Formula & Symmetry & Theory & Magnetization M [μ_B/atom] \\
\hline
VTeSe & P3m1 & PBE+D3(BJ) & 0.3 \\
BaLuV$_2$O$_6$ & Cmmm & r2SCAN & 0.0 \\